Computed values

* monoclinic ordered SnS₁.₅Se₀.₅ (Cm), 2D form, 2-layer-thick film: PBEsol+D3(BJ) (remark: doubtful) ionization energy 6.15 eV
* Y₂ScAlO₆, (112̄0)-oriented slab, approx. thickness 8 Å, Se instead of the outermost O: HSEsol calculated smallest direct gap 3.770 eV
* trigonal GaAlB₄N₆ (P3m1), point defect Ge_Al, 1 out of 4: LDA net spin moment of the cell 1 μB, largest spin moment on one atom 0.351 μB
* trigonal SrInAl₂Sb(112̄0) surface (P3m1), slab thickness = 4.5 Å: LDA ionization energy 4.18 eV
* cubic Cs₄SnPb₃Cl₁₂ (Im3̄m): MACE-MPA-0 (machine-learned potential) shear modulus (Hill average) 10.23 GPa, Young's modulus (Hill average) 26.63 GPa, highest zone-centre vibration of the computed cell 264.1 cm⁻¹, Poisson's ratio (Hill average) 0.302, longitudinal speed of sound in a polycrystal 3.096 km/s, transverse speed of sound in a polycrystal 1.650 km/s
* LuH₂, (111)-oriented slab, ≈14-Å-thick layer: GGA-PBE density of states within about 0.2 eV of the Fermi level 0.163 states/eV per atom
* trigonal NiCuAl₃(112̄0) surface (P3m1), slab thickness = 8.2 Å: GGA-PBE work function 4.62 eV
* rhombohedral ordered GaP₀.₂As₀.₈(112̄0) surface (R3m), slab thickness = 4.0 Å: LDA ionization energy 5.39 eV
* monoclinic W₂MoSi₄Ge₂(001) surface (C2), slab thickness = 6.7 Å: r²SCAN (remark: doubtful: it includes the strain energy of another functional's geometry) surface energy 1.77 J/m2
* hexagonal ScCuSi(101̄0) surface (P6̄2m), slab thickness = 5.5 Å: PW91 work function 2.90 eV
* ZrSnS4 (Imma): r²SCAN calculated smallest direct gap 0.684 eV
* orthorhombic Ag₂Se(001) surface (P2₁2₁2₁), slab thickness = 11.5 Å: GGA-PBEsol work function 5.01 eV
* monoclinic Cd₂Zn₃S₄Se (Cm), point defect P_S (site 4 of 4), 1 out of 12: GGA-PBE lattice constant a 6.912 Å, lattice constant b 3.991 Å, lattice constant c 16.89 Å, mean distance from the doped site to its 4 nearest neighbours 2.343 Å, change in volume per atom -0.003 %
* tetragonal ordered Mg₀.₅Zn₀.₅O(110) surface (P4/mmm), slab thickness = 8.6 Å: GGA-PBE electron affinity 3.39 eV
* hexagonal Au₃Ag₃Sn₂ (P6̄m2), neutral point defect Ag_Sn (site 2 of 2), simulation box of 24 atoms: GGA-PBEsol mean outward shift of the defect site's first shell of neighbours -0.042 Å, largest shift of a host atom 0.049 Å
* TiIrSi2 (Pmn21): GGA-PBE formation energy -0.59 eV/atom
* orthorhombic Hf₃Ti₃NiAl₂ (Amm2): SevenNet-0 (machine-learned potential) formation energy -0.32 eV/atom
* monoclinic InSbGaAl₂As₅ (Cm): GGA-PBEsol (remark: doubtful: the cell and its end members may not have kept one structure) energy of mixing from In2GaAl2As5 and Sb2GaAl2As5 in the Cm structure 29.29 meV/atom
* rhombohedral MgGeN₂(112̄0) surface (R3m), slab thickness = 4.8 Å: GGA-PBEsol electron affinity 4.45 eV
* alpha-Ti, point defect Hf_Ti, with 2.78% hafnium: GGA-PBEsol lattice constant a 2.903 Å, lattice constant c 4.596 Å, mean distance from the doped site to its 12 nearest neighbours 2.911 Å, change in volume per atom 0.815 %
* ScBi2FeO6 (R3): GGA-PBE calculated widest gap near the Fermi level 0.986 eV, calculated gap between filled and empty levels 0.986 eV
* MnP-type PdGe(001) surface (Pnma), slab thickness = 6.3 Å: rev-vdW-DF2 density of states within about 0.2 eV of the Fermi level 0.518 states/eV per atom
* hexagonal Cs₃CuO (P6₃/mmc): SevenNet-l3i5 (machine-learned potential) elastic constant C11 17.99 GPa, elastic constant C12 6.86 GPa, elastic constant C13 1.61 GPa, elastic constant C33 15.00 GPa, elastic constant C44 -3.43 GPa
* cubic ordered InP₀.₅As₀.₅(001) surface (P2₁3), slab thickness = 7.4 Å: GGA-PBE (remark: doubtful: the cells may differ in a second way, such as a distortion that only some of them made, so their differences needn't come from the stated change) surface energy 0.20 J/m2